Calculated properties

When GdAgGe (No. 189) is calculated with B3LYP, the θ$_D$ is 275 K.

When LaTi$_2$Al$_{20}$ (No. 227) is calculated with r2SCAN0, the θ$_D$ is 642 K.